Rb5H3Cl2 (space group C2/m) / GGA-PBEsol / ΔE_f -0.89 eV/atom
teepleite (Na2H4BO4Cl) / mBEEF / ΔE_f -1.74 eV/atom
CSiGe2 (space group Pmn21) / BEEF-vdW / ΔE_f 0.34 eV/atom
Hf7ZrSi8 (space group Cm) / PET-MAD-S 1.6 (machine-learned potential) / ΔE_f -0.88 eV/atom
Mg8Ru3RhIr2Au2 (space group Pm) / PET-OMAD-S (machine-learned potential) / ΔE_f -0.16 eV/atom
IrSn2 (space group Fm-3m) / r2SCAN+SOC / ΔE_f -0.28 eV/atom
La2CoRh3Pt6 (space group C2/m) / r²SCAN (remark: not the ground state) / ΔE_f -0.65 eV/atom
Rh6CoNiAl8 (space group I4/mmm) / MACE-MPA-0 (machine-learned potential) / ΔE_f -0.97 eV/atom
FeTa2O6 (space group C2/m) / MS0 (remark: doubtful: it includes the strain energy of another functional's geometry) / ΔE_f -2.56 eV/atom
Sb4In2SeS7Cl2 (space group P1) / PET-OMAD-S (machine-learned potential) / ΔE_f -0.49 eV/atom
FeTi2Si2 (space group P4/mbm) / GGA-PBEsol / ΔE_f -0.77 eV/atom
Mg4Zr4Pd3Pt5 (space group Cm) / HSE / ΔE_f -0.99 eV/atom
Hf2Sn2PtSe10 (space group Cm) / rev-vdW-DF2 (remark: doubtful: it includes the strain energy of another functional's geometry) / ΔE_f -0.72 eV/atom
PdZrWSe6 (space group Cm), free-standing 2D crystal, number of layers: 1 / PET-OMat-S (machine-learned potential) (remark: doubtful: it includes the strain energy of another functional's geometry) / ΔE_f -0.64 eV/atom
ScBiSe (space group P4/nmm) / HSE (remark: doubtful: it includes the strain energy of another functional's geometry) / ΔE_f -1.14 eV/atom
YZrCoNiAl (space group Pmm2) / BEEF-vdW (remark: doubtful: it includes the strain energy of another functional's geometry) / ΔE_f -0.44 eV/atom
Co2Si3Ge (space group Pn-3m) / PET-OMat-S (machine-learned potential) / ΔE_f -0.34 eV/atom
IrRhCoAl3 (space group P4mm) / r2SCAN+rVV10 / ΔE_f -0.91 eV/atom
Pt3Zn2 (space group R-3m) / SevenNet-l3i5 (machine-learned potential) / ΔE_f -0.41 eV/atom
BaZn2InSn (space group P4/nmm) / rVV10 (remark: doubtful: it includes the strain energy of another functional's geometry) / ΔE_f -0.39 eV/atom
Ba4As2S (space group Fd-3m) / GGA-PBEsol / ΔE_f -1.29 eV/atom
Nb2O5 (space group C2/m) / HSE / ΔE_f -2.74 eV/atom [observed: Nb2O5 (phase not stated): formation enthalpy = -463.2 kcal/mol, or -2.869 eV/atom (298 K)]
TiRh5Ga4 (space group P4/mmm) / GGA-PBEsol / ΔE_f -0.73 eV/atom
IrB (space group Cmcm) / GGA-PBEsol / ΔE_f -0.21 eV/atom